Calculated properties

compound, space group, system, functional, remark, result
orthorhombic Hf₆MnZn₅, "Immm, no. 71", "neutral Hf antisite on the Zn site (next to 8 Hf), 24-atom cell, chemical potentials of the pure elements", DFT-PBEsol, -, E_form 1.90 eV
MgAu7Al2, Fmmm, "Zn substituting for Au (11-fold site), 1 in 21", DFT-PBEsol, -, substitution energy 0.35 eV
trigonal NaAcFeH₆, "P3m1, no. 156", "neutral Ac vacancy, 54-atom supercell", revTPSS, doubtful, calculated maximum gap around the Fermi energy 0.610 eV
orthorhombic Sr₂PdAuIn₄, "Amm2, no. 38", -, r²SCAN+SOC, -, density of states N(E) averaged over approximately EF ± 0.2 eV 0.383 states/eV per atom
K2NaZnF6, Fm-3m, "(110) surface, 8.8 Å film", DFT (LDA), -, surface energy γ 0.57 J/m²
orthorhombic Na₂GaI₃, "Immm, no. 71", -, DFT-r2SCAN, -, cell length a 4.602 Å; lattice constant b 6.518 Å; c-axis lattice parameter 13.86 Å
monoclinic La₂Zn₃Ag₅, "C2, no. 5", -, DFT-HSE06, doubtful: it includes the strain energy of another functional's geometry, enthalpy of mixing ΔH_mix from the Cmcm end members LaZn₄ and LaAg₄ 7.183 meV atom⁻¹
orthorhombic Sr₃AsBi, "Pmmn, no. 59", -, PET-MAD-S 1.6 (machine-learned potential), -, lowest zone-center optical phonon frequency (negative if imaginary) 25.61 cm^-1